{"compound": "HfTa2Si6(0 0 1)", "space_group": "C222", "system": "19.9 Å film", "method": "DFT (r2SCAN)", "work function φ [eV]": 4.14}
{"compound": "Hf2WTi2C5", "space_group": "R3m", "method": "PET-OMAD-S (machine-learned potential)", "modulus of rigidity (Hill average) [GPa]": 173.0, "Young's modulus (Voigt–Reuss–Hill average) [GPa]": 425.8, "elastic stiffness coefficient c11 [GPa]": 489.6, "elastic stiffness coefficient c12 [GPa]": 143.2, "elastic stiffness coefficient c13 [GPa]": 162.0, "elastic stiffness coefficient c33 [GPa]": 454.9}
{"compound": "WMoS2Te2", "space_group": "P-6m2", "system": "neutral Te-on-W antisite, 24-atom cell", "method": "rVV10", "average outward relaxation of the first-neighbor shell around the defect [Å]": 0.148, "largest displacement magnitude among host-lattice atoms [Å]": 0.154}
{"compound": "ordered Sn0.5Si4.5C", "space_group": "Cm", "system": "neutral H interstitial, 36-atom cell, from the pure elements", "method": "DFT-PBE", "remark": "doubtful: it includes the strain energy of another functional's geometry", "defect formation enthalpy ΔHf [eV]": 0.24}
{"compound": "In4AlSb2As3", "space_group": "C2", "method": "DFT (LDA)", "remark": "doubtful: it includes the strain energy of another functional's geometry", "enthalpy of formation [eV per atom]": -0.15}
{"compound": "Ag2Ta2S3Te3", "space_group": "Amm2", "system": "Zn substituting for Ag, 1 in 6", "method": "DFT-PBE", "ΔE_sub [eV]": 0.04}
{"compound": "ordered Ga0.4Al0.6Sb", "space_group": "R3m", "system": "neutral Sb-on-Ga antisite defect (site 1 of 2), 30-atom cell", "method": "PBE+D3(BJ)", "calculated energy gap between occupied and unoccupied states [eV]": 0.000}
{"compound": "α-Sr2VO4", "space_group": "I4/mmm", "system": "(001) surface, 18.8 Å film", "method": "DFT-PBE", "magnetization M [μ_B/atom]": 0.11}
{"compound": "K4ZnAsP", "space_group": "R3m", "method": "DFT (r2SCAN)", "calculated energy gap [eV]": 1.22}
{"compound": "palladium monosilicide (PdSi)", "space_group": "P213", "system": "(0 0 1) surface plane, 4.9 Å film", "method": "DFT-PBEsol", "remark": "doubtful: it includes the strain energy of another functional's geometry", "specific surface energy [J/m²]": 0.85}
{"compound": "Zr2CoNiIn", "space_group": "Cmmm", "method": "DFT-PBE", "calculated energy gap [eV]": 0.00}
{"compound": "PrFe2GaSb", "space_group": "I4mm", "method": "SevenNet-l3i5 (machine-learned potential)", "remark": "doubtful: it relaxed to a cell whose proportions differ from the given one's by over 8%", "elastic stiffness coefficient c44 [GPa]": 44.93, "Poisson's ratio (Hill)": 0.273, "polycrystalline longitudinal sound velocity [km s⁻¹]": 3.860, "transverse elastic wave velocity in the polycrystal [km s⁻¹]": 2.156, "Debye characteristic temperature from elastic data [K]": 268.5}